Simulation summary

HISS gives the (001) tetragonal ordered Si0.5Ge0.5 surface (P4_122, tetragonal) (slab thickness 6.9 Å, H-passivated) a VBM depth below vacuum of 6.0 eV.